We ran RPBE on Fe2Hf (Fd-3m) and found that its net moment is 1.05 μB/atom. Experiment gives Fe2Hf (Fd-3m) a saturation moment per atom of 0.973 μB (MgCu2 type).